PBEsol on HSE06 geometries gives a Ca atom occupying a Zr lattice site in monoclinic ZrO2 (charge -1, spin 1/2, about C1 symmetry, nucleus: Zr with 7 O at 2.03 to 2.31 Å, 4.55 Å from the atom with the most spin) (remark: this charge is never the stable one; the isotropic part lacks core polarization) a b(⁹¹Zr) (axial hf coupling, A∥ = a + 2b) of -0.44 MHz.
rev-vdW-DF2 gives the surface reaction CH3N(CH)CHCH_ads → CH3NCH_ads + C2H2_ads at the Co/Si-terminated (110) surface of CoSi2 (remark: not checked against measurements) an energy change of the surface reaction, each species adsorbed on its own of -0.35 eV.
DFT-HSE06 predicts that a vanadium atom occupying a Hf lattice site in zircon-type HfSiO4 (μ_tot(q = 0) = 1 μB, μ_tot(q = -1) = 2 μB) (remark: such values missed their lab check) has a reorganisation energy λ for q = 0, starting at the q = -1 equilibrium geometry of 1.12 eV, a Huang–Rhys factor S for relaxation in charge state 0 from the geometry of charge state -1 of 24, an effective phonon energy at charge 0, 0/-1 configuration coordinate of 39 meV, a reorganisation energy λ for q = -1, starting at the q = 0 equilibrium geometry of 1.33 eV, a Huang–Rhys factor S for relaxation in charge state -1 from the geometry of charge state 0 of 33 and an effective phonon energy at charge -1, 0/-1 configuration coordinate of 35 meV.
HSE06 + one-dimensional multiphonon theory gives a Cr atom occupying a B lattice site in B1 N1 (#216) (μ_tot(q = +1) = 2 μB, μ_tot(q = 0) = 3 μB) (remark: the carrier changes its orbital on the way; other routes probably dominate; such values missed their lab check badly, and real capture can be far faster) a hole capture cross section by direct multiphonon emission at 300 K for the defect in charge state 0 of 5e-24 cm², a hole capture cross section by direct multiphonon emission at 150 K for the defect in charge state 0 of 3.7e-24 cm², a hole capture cross section by direct multiphonon emission at 450 K for the defect in charge state 0 of 1.2e-23 cm², a nonradiative hole capture coefficient at 300 K, direct multiphonon emission, for a centre initially in charge state 0 of 5.8e-17 cm³/s and an activation energy of the hole capture cross section near 300 K for charge state 0 of 0.04 eV.
r2SCAN ΔSCF on r2SCAN+rVV10 geometries predicts that a surface O atom (bonded to H and Hf, and to Si of the adsorbate; donating an H bond to F; 0.2 Å above the adsorbate-free surface's top heavy atom) beside reacted SiMe3F (split into C3H9Si (on O) and F (on Hf)) on hydroxylated monoclinic HfO2(-111), with 2.3 terminal OH and 2.3 bridging OH per nm² (coverage 0.76 per nm²) (remark: its lab check passed, but had no case like this; other products may be lower) has an O 1s binding energy (referenced to the vacuum level of the adsorbate-free surface, calibrated to one measured line) of 537.70 eV, a XPS chemical shift of O 1s from the substrate component of 2.50 eV, an initial-state contribution to the O 1s core-level shift relative to the substrate peak of 1.25 eV and a final-state component of the O 1s CLS (referenced to the substrate line) of 1.25 eV.
DFT-r2SCAN predicts that the recoil ejection of H from the surface of Si(110), with one H on each top Si atom, then modified (added HF: 4.8 per nm²) (kick along the outward normal to the H atom, which has 1 H-Si bond to the surface and lies 0.05 Å below the highest atom, 1.25 nm² cell at 0 K) has a H–Si internuclear separation for the bond holding it to the surface before the recoil is applied of 1.48 Å and an atoms-in-molecules (AIM) charge on the kicked H before the impulse of -0.61 e.
transition-state theory on r2SCAN+rVV10 with PBEsol's prefactor predicts that a Bi monomer at a close-packed step on Ta(110) (remark: this method missed its lab check on barriers; the program warned about an electronic state; the slab's magnetism may be an artefact) has a rate constant k(25 °C) per path for terrace hops of 1.2e+07 s⁻¹, a rate constant k(100 °C) per path for terrace hops of 1.2e+08 s⁻¹, a rate constant k(250 °C) per path for terrace hops of 1.7e+09 s⁻¹ and a rate constant k(400 °C) per path for terrace hops of 7.2e+09 s⁻¹.
DFT-HSE06 gives In on Hf's site near the interface of amorphous HfO2 on amorphous InGa3Zn2O8 (2.2 Å into the amorphous HfO2 from interface 2, at a site bonded to 6 O) (remark: one site in one model; involves a charge at which the stack's own anions bond to each other; this method missed its lab check; includes rebonding) an offset ΔQ of the potential energy minima in the configuration coordinate diagram, +1/-1 of 15.6 amu^½ Å.
PBEsol ΔSCF on r2SCAN geometries gives a Pt atom occupying a Ga lattice site in monoclinic Ga2O3 (charge +1, on the Ga site with 6 O at 1.94 to 2.07 Å, atom: O with 2 Ga at 1.86 to 1.97 Å and 1 Pt at 2.01 Å, 2.0 Å from the defect) (remark: such values missed their lab check) a ΔEB(O 1s) relative to the same site in the perfect lattice of 0.79 eV and an O 1s BE shift referenced to the mean over O sites in the pristine host of 0.57 eV.
DFT-r2SCAN predicts that Al3 Nb1 (#139) (D0₂₂, strain along the (100) normal only, in-plane cell frozen) has a d(Al–Al) (most elongated Al–Al bond, tensile strain ε = 15%) of 2.921 Å.
DD-r2SCAN predicts that an Al atom occupying a Zr lattice site adjacent to a F atom occupying an O lattice site in ordered Hf0.5Zr0.5O2 (#7) (ordered phase of the alloy, minimum-energy defect configuration at each q) (remark: not checked against measurements) has a lowest principal elastic dipole moment at charge 0 (positive sign: defect expands the lattice) of -9.0 eV, an intermediate principal elastic dipole component, charge 0 (sign convention: positive = expansive) of -4.3 eV and a largest principal value of the elastic dipole tensor in charge state 0 (positive for lattice expansion) of 2.6 eV.
HSE06 on r2SCAN geometries predicts that a Zn atom (bonded to 4 O; 3.85 Å from the defect) at an O vacancy (charge 0; the missing O was bonded to 2 In and 1 Zn; nearest metals In at 2.0 Å, In at 2.1 Å, Zn at 2.6 Å, Zn at 2.8 Å and Zn at 3.4 Å) in amorphous In-Zn oxide (In:Zn = 1:3) (remark: such values missed their lab check; a learned potential made the glass; it may ionize in a larger cell) has a ⁶⁷Zn NQCC (C_Q) of -17.3 MHz.
HSE06 ΔSCF on r2SCAN+rVV10 geometries predicts that a C atom (bonded to 3 H and Ga; C-Ga 2.01 Å; one of 2 alike) of intact adsorbed GaMe3 on pristine GaAs (110) facet (adsorbed at an areal density of 0.74/nm²) (remark: not checked against measurements; at best metastable, as a reacted form is lower) has a C 1s CLS (ref.: C bonded to 3 H and Ga in GaMe3 gas) of -1.48 eV.
DFT-r2SCAN predicts that a Zn atom (bonded to 4 O; 2.77 Å from the defect) at interstitial H (charge -1; as a hydroxyl; nearest metals Zn at 2.7 Å, In at 2.7 Å, Zn at 2.8 Å, Zn at 3.1 Å and Zn at 3.1 Å) in amorphous In-Zn oxide (In:Zn = 1:2) (remark: not checked against measurements; a learned potential made the glass; it may ionize in a larger cell; metals trap two of the electrons, and in HSE06 such forms are almost never as stable as charge +1; includes a lasting rearrangement of the glass; without the cell's charged background, about 0.2 eV higher per unit of positive charge; with the core hole its sign may differ) has a Zn 1s XPS binding energy shift (initial-state approximation) referenced to the mean of all Zn sites in the defect-free film of -0.05 eV and an initial-state Zn 1s core-level binding energy shift relative to the same atom in the defect-free structure of -0.14 eV.
r2SCAN+rVV10 gives a single Ag adatom on Cu(100) under 3% of biaxial tension a shortest adatom–Cu bond length at the saddle point of the hop with the lowest activation energy of 2.46 Å, a zTS − z_top(clean) for the lowest-barrier hop of 1.99 Å, a Bader charge in the transition state (TS) of the easiest hop of -0.02 e and a size of the adatom's Hirshfeld spin moment at the activated state of the easiest hop of 0.00 Bohr magnetons.
LAK on r2SCAN geometries predicts that Nb-doped ZnO (P63mc, 1.39% of Zn sites substituted, 5.9×10²⁰ cm⁻³) (neutral dopants repeated periodically, r2SCAN lattice constants of the undoped host, site symmetry m (Cs), SOC neglected) (remark: the same calculation in HSE06 missed its lab check; another form is close in energy, and other methods may prefer it) has a Fermi level position above the VBM of 2.622 eV, an upward shift of the absorption onset energy of 1.296 eV, a m*_opt (electrons) of 0.478 m₀ and a plasma energy Ep without background dielectric screening of 1.84 eV.
r2SCAN + transition-state theory gives O_i in amorphous InGaZnO4 generated with a cooling rate of 3 K/ps (averaged across sites) (remark: a learned potential made the glass; not checked against measurements; it may sooner change its charge at some sites; a lower hop is often missed) a log10 of the lowest-barrier hop rate per second, charge -2, spare oxide ion moving on, at 100 °C of 2.7, a log10 of the lowest-barrier hop rate per second, charge -2, spare oxide ion moving on, at 250 °C of 5.5 and a log10 of the lowest-barrier hop rate per second, charge -2, spare oxide ion moving on, at 400 °C of 7.1.
optB88-vdW on rev-vdW-DF2 geometries predicts that an ordered monolayer of the thiol C6H6S (R-SH → RS* + ½ H2, R = phenyl) on adsorbate-free ZrN(100) (remark: this kind of calculation missed its lab check) has a surface density that minimises the energy per adsorbed molecule (3.18, 3.82 and 4.77 compared) of 3.18 molecules/nm².
r2SCAN+rVV10 gives the band of the bend of OH bonded to Si (mixed with the motion of the slab's own bonds; Si-O stretch of OH bonded to Si; the lower in wavenumber of 2 such; 2 modes per cell) at the reacting site after the step O-H* + HfCl4 → O-HfCl3* + HCl on hydroxylated (101) face of α-cristobalite SiO2 with 4.9 OH nm⁻² present as single silanols (slab model with a cell area of 1.6 nm²) (remark: not checked against measurements; the product may have lower forms; less sure, as it couples to atoms that were held) an absolute IR intensity A per cell (E-field perpendicular to the surface) of 110 km/mol.
PBE0-D3(BJ)/SMD//B3LYP-D4 gives the aqueous oxidation of the Ge-Si bond of Ge(SiH3)F2-SiH3 (a cluster model of SiGe) by HO2⁻ (3 further explicit waters, etchant at 1 mol/L, a second alternative to the lowest path found, multistep oxidation) (remark: this method missed its lab check; rough, as a constrained structure stands in for a saddle; ωB97M-V's barriers for Ge and SiGe are far above those from measured etch rates) a Gibbs energy of activation at 25 °C taken as the largest increase from the reactants or any preceding minimum of 65.5 kJ/mol.
r2SCAN with semicore states predicts that an O atom (bonded to 3 Ga and 1 Zn at 1.96 to 2.06 Å) in amorphous Ga-Zn oxide (Ga:Zn = 5:1) (defect-free, quenched sample 4) (remark: such values missed their lab check; a learned potential made the glass) has a ¹⁷O QCC (C_Q) of -2.78 MHz.
DFT-HSE06 gives Si on Ge's site next to interstitial H in diamond-cubic Ge (Fd-3m) (net spin 0 μB at charge +1 and 1 μB at charge 0) (remark: one charge is never the lowest (negative U); such values missed their lab check) a reorganisation energy λ for q = +1, starting at the q = 0 equilibrium geometry of 0.05 eV, a Huang–Rhys factor S for relaxation in charge state +1 from the geometry of charge state 0 of 2.8, an effective phonon energy at charge +1, +1/0 configuration coordinate of 18 meV, an effective phonon energy at charge 0, +1/0 configuration coordinate of 17 meV and an emission bandwidth at 0 K for hole capture by a center of charge 0 of 0.08 eV.
RPBE ΔSCF on r2SCAN+rVV10 geometries gives a surface Pt atom (bonded to 9 Pt, and to Cl of the adsorbate; level with the adsorbate-free surface's top heavy atom; one of 3 alike) beside adsorbed atomic Cl on pristine platinum (111) substrate (adsorbed at an areal density of 0.94/nm²) a Pt 4f7/2 BE (vs. EF, one-point calibration to experiment) of 70.93 eV and a XPS chemical shift of Pt 4f7/2 from the substrate component of -0.13 eV.
PBEsol on HSE06 geometries gives a F atom occupying an O lattice site adjacent to a H interstitial defect in bixbyite Y2O3 (q = -1, S = 1/2, approximately C1 symmetry) a total spin population on the F atoms of 0.01 electrons, a total spin population on the H atoms of 0.00 electrons, a total spin population on the O atoms of 0.38 electrons and a total spin population on the Y atoms of 0.61 electrons.